DFT results

[r2SCAN+rVV10] non-crystalline Si:H (88 at.% Si and 12 at.% H, density 2.144 g/cm³) (remark: a learned potential made the glass): elastic modulus (E) = 93.2 GPa, average atomic coordination = 3.98, bond length (mean) = 2.355 Å, E_form = 0.244 eV/atom, hydrostatic stress (compression positive) = 0.16 GPa
[r2SCAN+rVV10] non-crystalline In–Ga–Zn–Sn–O (21.2 at.% In, 7.2 at.% Ga, 6 at.% Zn, 5.6 at.% Sn and 59.9 at.% O) (remark: a learned potential made the glass): density (d) = 6.492 g/cc, elastic modulus (E) = 119 GPa, average number of nearest neighbors per cation = 5.31, bond length (mean) = 2.087 Å, E_form = -1.80 eV/atom